Computed values

## indium gallium zinc oxide (space group R3m), Ga vacancy, ordered host, 1×10²⁰ defects per cm³ in charge state -3, at 300 K, within the RTA, excluding free-carrier scattering
r2SCAN + T-matrix and Boltzmann transport results
remark: this method missed its lab check on dopants that give free carriers; the defect's scattering is probably a little low; the real, disordered material conducts heat much less well; a lower structure may have been missed; this charge state may not be the stable one
phonon mean free path ℓ at which the normalised accumulated κ is 50%: 210 nm